Simulation summary

a-HfO2 (6.7 OH/nm²), reaction C2H6ClOSi* + H* → C2H7ClOSi at a full inhibitor layer of dichlorodimethylsilane (bound by SiMe2Cl2 + H* → SiC2H6Cl* + HCl; 3.3 per nm²), 1.19 nm² surface unit cell / r2SCAN+rVV10 (remark: one patch of a glass that a learned potential made; the saddle may be that of another motion) / H–O separation at the saddle point for the bond that forms: 0.97 Å / dTS(O–H) of the bond cleaved in the reaction: 2.61 Å / O-Hf interatomic distance at the TS geometry (shorter of two bonds broken in the reaction): 2.37 Å / longer of the two scissile O–Hf bond lengths in the TS geometry: 3.73 Å / lower bound on the magnitude of the imaginary vibrational frequency at the transition state: 271 1/cm / zero-point vibrational energy correction to the reaction barrier: -0.03 eV
wurtzite CoO(0001) with 5.7 bridging OH per nm² (a model of native cobalt oxide), reaction MoCl5 → MoCl4* + Cl* at a full inhibitor layer of 3-hexyne (bound by hexyne + H* → C6H11*; 2.8 per nm²), less one molecule per cell,, 1.40 nm² periodic slab, gas held at 10 Pa / transition-state theory on r2SCAN+rVV10 (remark: not checked against measurements; a surface atom is drawn up, over an unknown barrier; with estimated vibrations) / log10 of the backward rate constant (s⁻¹) at 400 °C: 9.8